DFT results

Task: estimate the r²SCAN+D3(BJ)-ATM result for Ca5 N4 Se1 Sr3 (Cm) (remark: doubtful: the cell and its end members may not have kept one structure).
Answer: energy of mixing from Ca8N4Se and Sr8N4Se in the F-43m structure -15.90 meV/atom